{"formula": "trigonal Cu3RbSeTe", "sg": "P3m1", "xc": "rev-vdW-DF2", "volume [Å^3/atom]": 28.9}
{"formula": "Cu2SiSTeSe", "sg": "P21", "xc": "AM05", "calculated E_gap [eV]": 0.59}
{"formula": "orthorhombic N2NbTa", "sg": "Pmm2", "xc": "r2SCAN meta-GGA", "frequency of the lowest Γ-point optical mode (negative values denote imaginary frequencies) [cm⁻¹]": 124.9}
{"formula": "cubic Ni5Ta", "sg": "F-43m", "xc": "HSE06 hybrid DFT", "volume [Å^3/atom]": 11.5}